Computed values

fluorite calcium fluoride (110) on top of rhombohedral Bi2Te2S(0001), coincidence cell 2 | r2SCAN+rVV10 with HSE06 band edges | barrier height for holes going from CaF2 to Bi2Te2S -3.35 eV | barrier height for electrons going from Bi2Te2S to CaF2 5.91 eV
orthorhombic nickel germanide (001)/wurtzite-derived Zn2PN3(100) junction | r2SCAN+rVV10 (remark: this method failed a lab check: work of separation) | work per unit area to separate the interface into two free surfaces 1.83 J m⁻²
fcc gold(111)/trigonal hafnium diselenide (0001) junction | r2SCAN+rVV10 (remark: this method failed a lab check: work of separation) | work per unit area to separate the interface into two free surfaces 0.585 J m⁻²
cubic calcium(111)/orthorhombic Sr2PdO3(001) interface | r2SCAN+rVV10 with HSE06 band edges (remark: this method failed a lab check: a barrier's change between two metals on one substrate) | Schottky barrier to the conduction band 0.341 eV | Schottky barrier to the valence band 1.69 eV